AMSET without the carriers' screening of phonons (r2SCAN's bands fitted to HSE06's, with spin-orbit coupling) run on Cu3AgO2 (Ibam), temperature: 900, bands: hse06, carriers: electrons, doping: 19 finished: electron mobility at 900 K (AMSET) = 11 cm²/(V s), electron mobility μ_e at 900 K along the second-highest-mobility axis (AMSET) = 11 cm²/(V s), POP share of the total electron scattering rate at 900 K (pure crystal) = 80 %, electron POP scattering rate at 900 K (undoped crystal) = 146.1 per ps, electron mobility at n = 10¹⁹ cm⁻³ and 900 K (AMSET) = 10 cm²/(V s), electrical conductivity at an electron concentration of 10¹⁹ cm⁻³ and 900 K (AMSET) = 15 S/cm